Pt2Mo2Ti3Ta [I4mm, No. 107] | EAM (force field) | shear modulus (VRH average) 59.98 GPa | Young's modulus (Voigt–Reuss–Hill average) 162.0 GPa | highest Gamma-point phonon wavenumber of the calculated cell 266.5 cm⁻¹ | excess enthalpy over a mechanical mixture of P4/mmm Ti2MoPt and P4/mmm Ta2MoPt 7.899 meV/atom | isotropic Poisson ratio (VRH) 0.350 | isotropic aggregate VP 4.792 km s⁻¹
Cs2CdSbH [P21/m] | PET-OMat-S (machine-learned potential) | shear modulus (VRH average) 5.70 GPa | Young's modulus (Voigt–Reuss–Hill average) 14.63 GPa | isotropic Poisson ratio (VRH) 0.283 | isotropic aggregate VP 2.141 km s⁻¹ | shear sound speed (polycrystalline) 1.177 km s⁻¹ | elastic Debye temperature θD 113.8 K
PdIrRu [P3m1, No. 156] | PET-OMAD-S (machine-learned potential) | shear modulus (VRH average) 128.5 GPa | Young's modulus (Voigt–Reuss–Hill average) 334.4 GPa | second-order elastic constant C11 521.5 GPa | second-order elastic constant C12 192.4 GPa | second-order elastic constant C13 154.7 GPa | second-order elastic constant C33 477.8 GPa
ordered Ba0.25Ca0.75O [Pm-3m, No. 221] | SevenNet-0 (machine-learned potential) | shear modulus (VRH average) 52.05 GPa | Young's modulus (Voigt–Reuss–Hill average) 131.4 GPa | isotropic Poisson ratio (VRH) 0.262 | isotropic aggregate VP 6.348 km s⁻¹ | shear sound speed (polycrystalline) 3.606 km s⁻¹ | elastic Debye temperature θD 467.2 K